Computed values

crystal; functional; density of states at the Fermi level [states/eV per atom]; mean Fermi velocity [10⁵ m/s]
dhcp Cu; DFT (PBEsol); 0.295; 10.05